Calculated properties

At the PBE level, Sr2SnBiP2(110) surface in P4mm (6.3 Å film) (remark: doubtful) shows an electronic DOS in a window of about ±0.2 eV centered on the Fermi energy of 0.480 states/eV per atom.
According to RPBE, the (001) surface of CoNi2Si6 in Immm (17.0 Å film) has an electronic DOS in a window of about ±0.2 eV centered on the Fermi energy of 0.167 states/eV per atom.